{"formula": "3C-SiC", "sg": "F-43m", "case": "Fe on C's site, neutral, Fe relaxed off the site, like an interstitial beside a vacancy", "xc": "r2SCAN", "on-site force constant of Fe (softest direction) [eV/Å²]": 13.1, "on-site force constant of Fe (intermediate direction) [eV/Å²]": 28.0, "on-site force constant of Fe (stiffest direction) [eV/Å²]": 28.0}
{"formula": "bixbyite indium oxide", "case": "Fe in an interstitial position, charge +2, 4 unpaired electrons", "xc": "PBEsol", "remark": "rough, as an atom is too loosely held to be harmonic", "on-site force constant of Fe (softest direction) [eV/Å²]": 12.1, "on-site force constant of Fe (intermediate direction) [eV/Å²]": 14.5, "on-site force constant of Fe (stiffest direction) [eV/Å²]": 14.5}
{"formula": "wurtzite AlN", "sg": "P63mc", "case": "Fe on Al's site, charge +1, 4 unpaired electrons", "xc": "PBEsol", "remark": "the force constants are rough; sensitive to a small gap between the defect's levels", "on-site force constant of Fe (softest direction) [eV/Å²]": 18.8, "on-site force constant of Fe (intermediate direction) [eV/Å²]": 18.8, "on-site force constant of Fe (stiffest direction) [eV/Å²]": 21.3}
{"formula": "zinc-blende GaAs", "sg": "F-43m", "case": "interstitial Fe, neutral, 2 unpaired electrons", "xc": "PBEsol", "on-site force constant of Fe (in any direction) [eV/Å²]": 2.8}
{"formula": "β-silicon nitride", "case": "Fe on the Si site, charge -2, 4 unpaired electrons", "xc": "HSE06", "remark": "its small supercell probably lowers the symmetry", "on-site force constant of Fe (softest direction) [eV/Å²]": 11.5, "on-site force constant of Fe (intermediate direction) [eV/Å²]": 16.4, "on-site force constant of Fe (stiffest direction) [eV/Å²]": 20.3}